First-principles data

compound  symmetry  system  functional  remark  density of electronic states g(E) within roughly 0.4 eV on either side of the Fermi level [states/eV per atom]
Mg6ZnGa2  P-62m  -  MS2  -  0.384
Zr2O  P-31m  neutral hydrogen interstitial (H_i), 27-atom host supercell  HSE  -  0.259
Ca2Ni12P7  P-6  -  r2SCAN+SOC  doubtful: the average over energy may be far from the value at the Fermi level itself, and can even change the other way  0.532
SrNi2Si  Pmmn  -  MGGAC  -  0.448
LaAg2Al3  P6/mmm  neutral interstitial aluminum (Al_i), 36-atom host supercell  BLYP  -  0.372
CrMn2C  Cmcm  -  GGA-PBEsol  -  0.974
Zr4SnSe5Te5  P3m1  substitutional antimony on the tellurium site (SbTe) (site 5 of 5), substituted fraction x = 1/15  r²SCAN  -  0.246
C15 NbCr2  Fd-3m  substitutional tin on the niobium site (SnNb), substituted fraction x = 1/8  rev-vdW-DF2  -  0.995
Zr4NbAu3  P4/mmm  -  r2SCAN+D3(BJ)+SOC  -  1.040
Sc5Cu2  C2/c  neutral helium interstitial (He_i), 28-atom host supercell  r²SCAN  -  0.847
La2ScIr4Sb3  C222  substitutional silver on the iridium site (AgIr) (site 1 of 3), substituted fraction x = 1/12  r2SCAN+rVV10  -  0.580
Zr4FeGa  P4/mcc  -  HSE  -  0.785